DFT results

Q: What does r2SCAN give for W_Hf^{×} in WHfN [P3m1] (27-atom cell)?
A: The average nearest-neighbor outward relaxation at the defect site is 0.133 Å and the largest displacement magnitude among host-lattice atoms is 0.225 Å.

Task: estimate the r2SCAN result for V_N^{×} (site 1 of 3) in Nb2ZrN3 [P-6m2] (48-atom cell).
Answer: average nearest-neighbor outward relaxation at the defect site 0.007 Å and largest displacement magnitude among host-lattice atoms 0.037 Å

Q: What does r2SCAN give for V_Pt^{×} in Pt2Y7Se2 [Imm2] (33-atom cell)?
A: The average nearest-neighbor outward relaxation at the defect site is -0.026 Å and the largest displacement magnitude among host-lattice atoms is 0.136 Å.

Q: What does r2SCAN give for P_Al^{×} (6-fold site) in Al5Ba5P [P-6m2] (44-atom cell)?
A: The average nearest-neighbor outward relaxation at the defect site is 0.004 Å and the largest displacement magnitude among host-lattice atoms is 0.383 Å.

Task: estimate the r2SCAN result for a neutral Ru-on-Nb antisite in TiNb2Ru6Al3 [I4/mmm] (24-atom cell).
Answer: average nearest-neighbor outward relaxation at the defect site -0.027 Å and largest displacement magnitude among host-lattice atoms 0.029 Å

Task: estimate the r2SCAN result for P_Ni^{×} in NiNb4P [P4/mcc] (24-atom cell).
Answer: average nearest-neighbor outward relaxation at the defect site 0.008 Å and largest displacement magnitude among host-lattice atoms 0.017 Å

Q: What does r2SCAN+D3(BJ) give for V_Sn^{×} in SnPdSe4 [C2/m] (36-atom cell)?
A: The average nearest-neighbor outward relaxation at the defect site is -0.319 Å and the largest displacement magnitude among host-lattice atoms is 0.715 Å.

Q: What does r2SCAN give for Cu_Al^{×} (8-fold site) in Al3Cu2Sr [Cmcm] (24-atom cell)?
A: The average nearest-neighbor outward relaxation at the defect site is -0.035 Å and the largest displacement magnitude among host-lattice atoms is 0.103 Å.

Q: What does PBEsol give for V_Mn^{×} in Al5Mn [P6322] (36-atom cell)?
A: The average nearest-neighbor outward relaxation at the defect site is 0.015 Å and the largest displacement magnitude among host-lattice atoms is 0.043 Å.

Task: estimate the r2SCAN result for V_Mg^{×} (14-fold site) in AlPd4Mg3 [I4/mmm] (32-atom cell).
Answer: average nearest-neighbor outward relaxation at the defect site -0.044 Å and largest displacement magnitude among host-lattice atoms 0.116 Å

Q: What does PBEsol give for Fe_Si^{×} (site 2 of 4) in FeRuLa2Si4 [Amm2] (32-atom cell)?
A: The average nearest-neighbor outward relaxation at the defect site is -0.042 Å and the largest displacement magnitude among host-lattice atoms is 0.056 Å.

Q: What does PBEsol give for a neutral Mo vacancy in CsFeMo2O8 [P-3m1] (36-atom cell) (remark: not the ground state)?
A: The average nearest-neighbor outward relaxation at the defect site is -0.525 Å and the largest displacement magnitude among host-lattice atoms is 2.064 Å.